1. 4-layer stack of InSe in AbbA BccB CbbC AccA stacking, site order: bottom to top, uppercase = anion: rev-vdW-DF2 (remark: not checked against measurements) mean on-site electrostatic potential of layer 2 with respect to that of layer 1 (layers labeled from the bottom) 8.4 mV, mean on-site electrostatic potential of layer 3 with respect to that of layer 2 (layers labeled from the bottom) 0.0 mV, mean on-site electrostatic potential of layer 4 with respect to that of layer 3 (layers labeled from the bottom) -8.4 mV